Calculated properties

r2SCAN+D3(BJ)-ATM run on monoclinic BaHfAs2O8 (C2/m, No. 12) (remark: doubtful) finished: hole effective mass (harmonic mean over directions) = 3.588 m0
HSE06 hybrid DFT run on tetragonal Nb5In (P4/mmm, No. 123), biaxially strained by +1.2% in the (001) plane finished: volume = 18.7 Å³ per atom
DFT (PBEsol) run on trigonal VMoN2 (P312, No. 149) finished: B0 = 366 GPa
HSE06 hybrid DFT run on NbRhPtCu (I-4m2) finished: calculated Eg = 0.00 eV
DD-RSH-CAM run on Cs2SrCaH6 (Fm-3m) finished: calculated Eg = 5.30 eV
PET-OMAD-S (machine-learned potential) run on V2PdSi2 (Immm) finished: B0 = 180 GPa
DFT (PBEsol) run on trigonal YAgSeS (P3m1, No. 156) (remark: without LO-TO splitting) finished: highest Γ-point phonon frequency = 324 cm⁻¹
HISS run on rhombohedral InGa6P7 (R3m, No. 160), pressurized to 2 GPa finished: calculated Eg = 2.17 eV
r2SCAN+SOC run on rhombohedral Na2SrPbI6 (R3, No. 146) finished: formation enthalpy = -1.50 eV per atom
mBJ run on orthorhombic ordered In0.6Ga0.4As (Imm2, No. 44) finished: hole effective mass (harmonic mean over directions) = 0.138 m0
HSE12 run on orthorhombic RuCoAl (Cmcm, No. 63), biaxially strained by +1.6% in the (001) plane finished: magnetic moment per atom = 0.96 Bohr magnetons per atom
DFT (PBEsol) run on Rh6CuNiAl4 (I4/mmm), -1.5% biaxial strain in the (100) plane finished: magnetic moment per atom = 0.14 Bohr magnetons per atom
DFT (PBEsol) run on rhombohedral BaLa2Ir (R3m, No. 160) finished: electronic DOS in a window of about ±0.2 eV centered on the Fermi energy = 0.979 states/eV per atom, Fermi velocity averaged over the Fermi surface = 2.873 10⁵ m/s
r2SCAN+rVV10+SOC run on orthorhombic SrCuZn2Sn (Imm2, No. 44) finished: electronic DOS in a window of about ±0.2 eV centered on the Fermi energy = 0.427 states/eV per atom
r2SCAN meta-GGA run on Li2ThGeSeS3 (Pm) finished: formation enthalpy = -1.40 eV per atom
PET-MAD-S 1.6 (machine-learned potential) run on monoclinic HfNb5 (C2/m, No. 12) finished: B0 = 118 GPa